crystal; symmetry; functional; CIELAB lightness L*; CIE a*; CIE 1976 b* coordinate; chroma in the CIE L*a*b* colour space
In8Sn2Bi; C2/m; r²SCAN; 94; 0.00; 0.00; 0.00
Ca4Mg3Ag; P4/mmm; r²SCAN; 79; 5; -2; 6
HfPdZn11; C2/m; r²SCAN; 80; 2; 3; 3
Ca2ZnAl7; P-4m2; r²SCAN; 82; 2; -5; 6
YNiZn3; P21/m; r²SCAN; 83; 2; 5; 5
Zr3Ni2RhAl3; P-62m; r²SCAN; 80; -2; 3; 3
Sr2MgIr4Ge3; P-4m2; r²SCAN; 77; 2; -1; 2
Sc8Ru2Ga; Imm2; r²SCAN; 77; 0.00; 1; 1
TiMnRu2; P4/mmm; r²SCAN; 81; -2; -5; 5
PtCu2Al6; Immm; r²SCAN; 76; 27; 14; 30
Ag2Pd3Se6; C2/m; r²SCAN; 83; -2; 2; 3
HfTi2C3; Immm; r²SCAN; 73; 1; 1; 1
SrIrIn; Pnma; r²SCAN; 82; -2; 3; 3
Ta3Mn; P4/mmm; r²SCAN; 79; 1; 1; 1
VNiPt4; Cmmm; r²SCAN; 88; 0.00; 0.00; 0.00
LaSc2Te4; Cmcm; r2SCAN+rVV10; 66; -2; -4; 5
FrZnBi; P-6m2; r2SCAN+rVV10; 68; 2; -4; 5
LaMnCuSi2; I-4m2; r²SCAN; 75; -1; 1; 2
TaAl28; I-43m; r²SCAN; 95; 0.00; 0.00; 0.00
MoMnCo; Imma; r²SCAN; 83; -2; 0.00; 2
SrPt3P; P4mm; r²SCAN; 79; -1; 3; 3
CaPtZn; P63/mmc; r²SCAN; 78; -5; 2; 6
La2Mg4NiAu; Amm2; r²SCAN; 84; -1; 2; 2
ordered Nb2Sn0.5Ge0.5C; P-6m2; r²SCAN; 76; 0.00; 2; 2
Cu2Au8Sn; Cmmm; r²SCAN; 83; 1; 6; 7
FeCoNiAl; F-43m; r²SCAN; 77; 7; -11; 13
SrMg2Au2Ge2; R-3m; r²SCAN; 69; 0.00; 3; 3
WRhZn; P4/nmm; r²SCAN; 84; -1; 4; 4
Zr2PdSb3; P-4m2; r²SCAN; 73; 4; 1; 4
TiVMoCo; P4mm; r²SCAN; 82; 1; 3; 3
LiGa; Fd-3m; r²SCAN; 80; -1; -3; 3
Mg8Zn2Ga3; Cmmm; r²SCAN; 87; 4; -1; 4